Simulation summary

Compound; Space group; Case; Method; Remark; Result
amorphous In-Ga-Zn oxide (In:Ga:Zn = 1:3:6); -; O atom (bonded to 1 Ga and 3 Zn at 1.97 to 2.05 Å), defect-free, quenched sample 4; HSE06 on r2SCAN geometries; "such values missed their lab check; a learned potential made the glass"; quadrupole coupling C_Q of ¹⁷O 1.54 MHz
Ir(111) with one fcc-bound O atom per four top-layer Ir atoms (2×2 periodicity); -; "surface O atom (bonded to Ir, and to Ta of the adsorbate; 0.8 Å above the adsorbate-free surface's top heavy atom) beside reacted TaCl5 (split into Cl4Ta (on Ir and O) and Cl (on Ir)), surface concentration Γ = 0.98 nm⁻²"; RPBE ΔSCF on r2SCAN+rVV10 geometries; "its lab check passed, but had no case like this; other products may be lower"; core-level O 1s binding energy (from the Fermi level, calibrated to one measured line) 529.74 eV
amorphous InZnO_x (In/Zn = 1/3); -; "In atom (bonded to 5 O; to 6 O without the defect; 2.31 Å from the defect) at an O vacancy (charge +2; the missing O was bonded to 2 In and 1 Zn; nearest metals In at 2.3 Å, Zn at 2.3 Å, In at 2.7 Å, Zn at 2.8 Å and Zn at 2.9 Å)"; HSE06 on r2SCAN geometries; "such values missed their lab check, which had only other elements; a learned potential made the glass"; quadrupole coupling C_Q of ¹¹⁵In -285 MHz
the aqueous cleavage of the P-F bond of [PH(O)2-F]⁻ by acid hydrolysis with H3O⁺; -; 3 further explicit waters, etchant at 1 mol/L, associative path; DLPNO-CCSD(T)/CBS//B3LYP-D4 plus ωB97M-V/SMD solvation; "this method missed its lab check; probably too high, as the hydronium must stay beside the bond"; "Gibbs energy barrier at 25 °C (largest rise from the reactants or any minimum reached first) 94.6 kJ/mol; log10 of the Eyring rate per bond in s⁻¹ (25 °C, 1 mol/L of etchant) -3.8"
wurtzite AlN alloyed with Mg and Zr at 8.33% and 8.33% of the cation sites, respectively; -; stress-free, Al40Mg4Zr4N48 SQS supercell, one configuration; r2SCAN+rVV10; -; "mean Born effective charge of N (perpendicular to c) -2.61 e; mean Born effective charge of N (along c) -2.80 e"
Mn at the symmetric Σ11 (113)[1-10] tilt GB in face-centered cubic Rh; -; Rh-site substitution, solute areal density 1.19 nm⁻²; GGA-PBEsol; -; magnetic moment of the Mn solute 2.98 μB
reaction of [TaO(OH)3(H2O)2] with C6H6O2 in water to give [Ta(C6H4O2)(OH)3(H2O)] and 2 H2O; -; ligand, in any protonation state: catecholate; PBE0-D3(BJ)/SMD//B3LYP-D4 with no outer waters; not checked against measurements, and ωB97M-V/SMD's mean absolute error on binding constants is 8.1 log units; log10 of the equilibrium constant at 25 °C 9.0
indium gallium zinc oxide; P2/m; gallium–oxygen divacancy (Vac_{Ga}–Vac_{O}), Ga and Zn ordered in rows, charge 0, spin 1/2, on the O site with 2 Ga and 2 Zn at a mean 1.99 Å, about C1 symmetry, nucleus: Ga with 5 O at 1.87 to 2.17 Å, 1.88 Å from the atom with the most spin; PBEsol on HSE06 geometries; -; net spin on the atom (in its Voronoi cell) -0.007 electrons
gas-phase dissociation AgCl(PMe3) → Ag(PMe3) + Cl; -; -; r2SCAN-D4//ωB97X-D3(BJ); not checked against measurements; bond dissociation energy at 0 K 4.58 eV
Cl diffusion in the Cu bulk; -; -; r²SCAN; this method missed its lab check; "energy of the substitutional Cl above the most stable state of Cl there 0.00 eV; energy of the pair of substitutional Cl and a vacancy on Cu sites above the most stable state of Cl there 0.28 eV"
H2_ad → 2 H_ad on Ni(111); -; -; RPBE//rev-vdW-DF2; it probably has a faster way to split; "activation barrier from the adsorbed reactant 0.09 eV; energy of the transition state relative to the gas-phase reactant 0.09 eV"
La_Hf–V_O pair at the 180° (010) DW in polar o-phase HfO2 (Pca2_1); -; Pbca-type wall reversing the tetragonal pattern but keeping polar-layer registry, q = +1 complex involving a 3-coordinate O site, at (0, 0, 0) and (0.25, -0.25, -0.25) in the paraelectric parent cell, one per 53 Å² of wall; HSE06 on r2SCAN+rVV10 geometries; "not checked against measurements; the defect's form is only metastable; uncorrected for its images' field, which can attract the wall; the defect changes its form as the wall passes"; size of its energy difference between the two domains 0.359 eV
amorphous SiO2 surface with an OH density of 4.1 nm⁻²; -; reaction O-H* + SiH4 → O-SiH3* + H2 (first ligand exchange), 1.45 nm² simulation cell; r2SCAN+rVV10; one patch of a glass that a learned potential made; "H-H distance at the transition state (a bond that the reaction forms) 1.03 Å; Si-O distance at the transition state (a bond that the reaction forms) 1.83 Å; H-O distance at the transition state (a bond that the reaction forms) 1.37 Å; O-H distance at the transition state (a bond that the reaction breaks, shorter of two) 1.09 Å; O-H distance at the transition state (a bond that the reaction breaks, longer of two) 1.19 Å; Si-H distance at the transition state (a bond that the reaction breaks) 1.71 Å"
vacancy-compensated Mg-doped Pca2₁ Hf0.5Zr0.5O2, Mg on 3.12% of cation sites and vacancies on 1.56% of O sites; -; (111) film with ε_xx = ε_yy = -3% in the film plane, one Zr16Hf15MgO63 SQS supercell, all polar units switched together via the tetragonal phase; GGA-PBEsol; "not checked against measurements; the tetragonal structure is no minimum here, so the path may pass by others"; "switching barrier 28.2 meV per formula unit; energy of the reversed state relative to the start, with the dopants left in place 14.2 meV per formula unit; spontaneous polarization (half the charge switched along c) 53.6 μC/cm²"
beta-trisilicon tetranitride; -; silicon-silicon pair (Si_{N}–Si_{N}), charge 0, on the N site with 3 Si at 1.73 Å, atom: Si with 4 Si at 2.17 to 2.25 Å, part of the defect; r2SCAN ΔSCF; "such values missed their lab check; the frozen core may make Si's shifts 10 to 20% too large"; "core-level Si 2p binding-energy shift (relative to the perfect crystal) -4.34 eV; initial-state part of the Si 2p shift (relative to the perfect crystal) -3.54 eV; final-state (screening) part of the Si 2p shift (relative to the perfect crystal) -0.80 eV"
reaction Mo(cyclo[CCHCHCHCHCH])* → Mo* + cyclo[CCHCHCHCHCH]* on Si-terminated tetragonal MoSi2(112); -; -; harmonic transition-state theory on RPBE//rev-vdW-DF2; DFT didn't follow the whole path; "log10 of the forward rate constant in s⁻¹ (200 °C) -4.3; log10 of the forward rate constant in s⁻¹ (300 °C) -1.2; log10 of the forward rate constant in s⁻¹ (400 °C) 1.1; log10 of the backward rate constant in s⁻¹ (300 °C, per site at unit coverages) 5.4"